DFT results

Calculations on the reaction Mo(C6H6)* → Mo(cyclo[CCHCHCHCHCH])* + H* on Mo(321) with harmonic transition-state theory on RPBE//rev-vdW-DF2 (remark: an adsorbate's ring lies on the surface, and has nearly left its metal; the barrier may be too low, as DFT didn't follow the whole path) yield a log10 of the forward rate constant in s⁻¹ at 200 °C of 5.8, a log10 of the forward rate constant in s⁻¹ at 300 °C of 7.2, a log10 of the forward rate constant in s⁻¹ at 400 °C of 8.1 and a base-10 logarithm of the per-site reverse rate constant in s⁻¹ at 300 °C and unit coverages of 2.9.
With harmonic transition-state theory on optB88-vdW//rev-vdW-DF2, we obtain for the reaction CH3C(O)2CHC(CH3)O* + O* → CH3C(O)2CHC(CH2)O* + OH* on Rh(100) (remark: the same calculation in rev-vdW-DF2 missed its lab check on barriers; a lower path, on which other bonds change too, may exist) a log10 k_fwd (s⁻¹ per site, unit coverages) at 200 °C of 3.2, a log10 k_fwd (s⁻¹ per site, unit coverages) at 300 °C of 4.7, a log10 k_fwd (s⁻¹ per site, unit coverages) at 400 °C of 5.8 and a base-10 logarithm of the per-site reverse rate constant in s⁻¹ at 300 °C and unit coverages of 1.1.
With harmonic transition-state theory on rev-vdW-DF2, we obtain for the elementary step HCOOH* ⟶ COOH* + H* on a Ru(0001) surface precovered with trimethylenemethane, C(CH2)3, at 2.9 nm⁻² (1.02 nm² cell, tmm: trimethylenemethane) (remark: this method missed its lab check on clean surfaces' barriers; the barrier may be far too high, as the top wasn't joined to the reactant; no saddle, as the path falls straight to the products) a log10 of the forward rate constant in s⁻¹ at 200 °C of 8.2, a log10 of the forward rate constant in s⁻¹ at 300 °C of 9.1, a log10 of the forward rate constant in s⁻¹ at 400 °C of 9.7 and a base-10 logarithm of the per-site reverse rate constant in s⁻¹ at 300 °C and unit coverages of 4.1.
With harmonic transition-state theory on optB88-vdW//rev-vdW-DF2, we obtain for the bond-breaking step CH3OH* → CH2OH* + hydrogen adatom on iridium (111) with a preadsorbed CO density of 3.9 nm⁻² (supercell area of 1.03 nm²) (remark: the same calculation in rev-vdW-DF2 missed its lab check on clean surfaces' barriers) a log10 of the forward rate constant in s⁻¹ at 200 °C of 3.4, a log10 of the forward rate constant in s⁻¹ at 300 °C of 5.0, a log10 of the forward rate constant in s⁻¹ at 400 °C of 6.1 and a base-10 logarithm of the per-site reverse rate constant in s⁻¹ at 300 °C and unit coverages of 5.2.